Simulation summary

[DFT (r2SCAN)] BaGe2P2 (space group P42mc): average QTAIM charge of Ba = 1.41 e, average QTAIM charge of Ge = 0.33 e, average QTAIM charge of P = -1.03 e
[r2SCAN+U shifted to the HSE06 gap] NaNi2AtO6 (space group #146): RI at 589 nm (polarization ⊥ c) = 2.80, nc(589 nm) = 2.61